Calculations on In2Ga2TeSe2S (Pm) with r2SCAN+D3(BJ) yield a mean interatomic distance between indium and its 4 nearest neighbouring atoms of 2.666 Å and a mean interatomic distance between gallium and its 4 nearest neighbouring atoms of 2.503 Å.
With DFT-PBEsol, we obtain for Ga3InFe2Se8 (C2) a mean interatomic distance between indium and its 4 nearest neighbouring atoms of 2.595 Å and a mean interatomic distance between gallium and its 4 nearest neighbouring atoms of 2.441 Å.